At the HSE06 + spin-orbit coupling level, holes in Ca2GaTaO6 [P21/c] (remark: The holes are so heavy that they may hop rather than move in bands, which the calculation assumes) shows a maximum S²σ/τ at 300 K of 15 ×10¹⁰ W/(m K² s), a maximum S²σ/τ at 600 K of 20 ×10¹⁰ W/(m K² s) and a maximum S²σ/τ at 900 K of 23 ×10¹⁰ W/(m K² s).

According to r2SCAN+rVV10 with HSE06 band edges, orthorhombic perovskite-structured LaInO3(010) covered by Ni(111) (remark: the interface didn't stay intact) has a Schottky barrier height for electrons of 1.87 eV.

According to r2SCAN, KAu2F7 [C2/c] has an electric field gradient V_zz at Au of -24.0 ×10²¹ V/m² and a η_Q(Au) of 0.69.

At the r2SCAN level, Ba2OsO5(OH) [Cm] shows a size of the Os NMR quadrupolar coupling C_Q of 466 MHz and a highest NQR transition frequency for Os of 258 MHz.

According to r2SCAN with HSE06 band edges, an aluminum substitutional on titanium in ilmenite-type zinc metatitanate (at the defect's most favorable μ limit) (remark: further charges may be stable) has a formation energy with the Fermi level at midgap of 0.81 eV.

According to r2SCAN + spin-orbit coupling, Zr2Mn2Si2C [C2/m] has a magnetocrystalline anisotropy K of 0.60 MJ/m³ and a MAE of 0.18 meV per magnetic atom.

At the r2SCAN with HSE06 band edges level, a beryllium self-interstitial in Cd2BeO3 [Cmc21] (at the defect's most favorable μ limit) (remark: further charges may be stable) shows a formation energy with the Fermi level at midgap of 0.44 eV.

According to r2SCAN, a neutral carbon vacancy in 4H-carborundum (2a site (0, 0, 0.19), C-rich conditions) has a change in total magnetization of 0.0 Bohr magnetons.

According to r2SCAN, the 197Au Mössbauer spectrum of Y2Pd3AuSn4 [P-4m2] has a quadrupole splitting (QS) at the Au site of -0.42 mm/s, an electric field gradient V_zz at Au of -3.94 ×10²¹ V/m² and a η_Q(Au) of 0.00.

At the r2SCAN with HSE06 band edges level, a silicon substitutional on gallium in AgMgGaF6 [P-31c] (at the defect's most favorable μ limit) shows a formation energy with the Fermi level at midgap of 1.51 eV.

At the r2SCAN with HSE06 band edges level, Ti on Nb's site in baddeleyite-type NbON [P21/c] (in equilibrium with the phases into which the crystal would decompose) shows a defect formation energy at the valence band maximum (q = 0) of 2.81 eV and a defect formation energy at the valence band maximum (q = -1) of 3.40 eV.

According to r2SCAN, calcium ferrate(IV) [Imma] has a T_ord (mean field) of 680 K and a paramagnetic Curie–Weiss temperature of 679 K.

According to r2SCAN, Pd3AuGa4 [R3] has an electric field gradient V_zz at Au of 1.06 ×10²¹ V/m² and a η_Q(Au) of 0.00.

According to r2SCAN, Sr3Pt4Sn4 [I-43m] has an electric field gradient V_zz at Pt of -7.12 ×10²¹ V/m² and a η_Q(Pt) of 0.00.

According to r2SCAN+rVV10 shifted to the HSE06 gap, C11H10N2O3 [P21/m] has a constringence of 9.4.

At the r2SCAN level, the 193Ir Mössbauer spectrum of La2Ni3IrGa4 [P-4m2] shows a quadrupole splitting (QS) at the Ir site of 1.77 mm/s, an electric field gradient V_zz at Ir of 11.4 ×10²¹ V/m² and a η_Q(Ir) of 0.00.

At the r2SCAN with HSE06 band edges level, an antimony antisite on the scandium site in monoclinic Sr2ScSbO6 (at the defect's most favorable μ limit) (remark: further charges may be stable) shows a formation energy with the Fermi level at midgap of 0.52 eV.

At the r2SCAN + spin-orbit coupling level, FeCo4 [R-3m] shows an orbital contribution to the Fe magnetic moment with spins oriented along the c axis of 0.049 Bohr magnetons and an orbital contribution to the Fe magnetic moment with spins oriented along the a axis of 0.050 Bohr magnetons.

According to r2SCAN with HSE06 band edges, a chromium substitutional on copper in Cu2HgO4 [I41/a] (remark: further charges may be stable) has an E(+3/+2) - E_VBM of 0.17 eV.

According to r2SCAN, the Yb3Ge5/c-BN(110) interface has an energy per unit interface area of 3.13 J m⁻².

At the r2SCAN level, the 193Ir Mössbauer spectrum of HfRhIrGa [I-4m2] shows a quadrupole splitting (QS) at the Ir site of 1.52 mm/s, an electric field gradient V_zz at Ir of 9.85 ×10²¹ V/m² and a η_Q(Ir) of 0.00.

At the r2SCAN level, Hf5AgSn3 [P63/mcm] shows a lowest plasmon excitation energy of 15.81 eV and a hyperbolic window width of 0.00 eV.

According to HSE06, Cs3Ca2Cl6 [I4/mmm] has a computed VBM–CBM gap of 1.59 eV.

According to r2SCAN+rVV10, Au-197 Mossbauer data on SrAu2Te2 [I41/amd] has a quadrupole splitting (QS) at the Au site of -4.43 mm/s, an electric field gradient V_zz at Au of -41.5 ×10²¹ V/m² and a η_Q(Au) of 0.19.

According to r2SCAN + spin-orbit coupling, NiRh3Pt4 [I4/mmm] has an orbital contribution to the Ni magnetic moment with spins oriented along the c axis of 0.047 Bohr magnetons, an orbital contribution to the Pt magnetic moment with spins oriented along the c axis of 0.069 Bohr magnetons, a Ni orbital magnetic moment (spin quantization axis along [110]) of 0.024 Bohr magnetons and a Pt orbital magnetic moment (spin quantization axis along [110]) of 0.073 Bohr magnetons.

At the r2SCAN level, Tb on GaN(000-1) shows an energy per unit interface area of -2.38 J m⁻².

At the r2SCAN level, Mg8Ir2Zn [C2/m] shows an electric field gradient V_zz at Ir of -7.65 ×10²¹ V/m², a η_Q(Ir) of 0.05, a size of the Ir NMR quadrupolar coupling C_Q of 151 MHz and a highest NQR transition frequency for Ir of 75.5 MHz.

According to r2SCAN+rVV10 with HSE06 band edges, hexagonal WN(10-10) deposited on cubic PbSe(100) (remark: this method failed a lab check: a barrier's change between two metals on one substrate) has a Schottky barrier height for electrons of 0.30 eV and a Schottky barrier height for holes of -0.14 eV.

At the r2SCAN+rVV10 level, Cs2Li2PuTe4 [C2/m] shows a computed SOC-corrected band gap of 0.29 eV.

At the r2SCAN level, Ce2(CN2)NCl [Cmmm] (calculated at 600 K) shows a lattice thermal conductivity of 1.9 W/(m K), a lattice thermal conductivity κ_l in the absence of isotopic disorder of 1.9 W/(m K), a lattice thermal conductivity at a crystallite size of 100 nm of 1.6 W/(m K), a lattice contribution to the thermal diffusivity of 0.88 mm²/s and a mode-heat-capacity-weighted average anharmonic linewidth as a percentage of frequency of 7.6.

According to r2SCAN+rVV10, BaHgNpBr6 [P312] has a size of the Hg NMR quadrupolar coupling C_Q of 6.94 MHz and a highest NQR transition frequency for Hg of 3.47 MHz.

At the r2SCAN level, SrLaGa [Cmcm] shows an E_f of -0.43 eV per atom.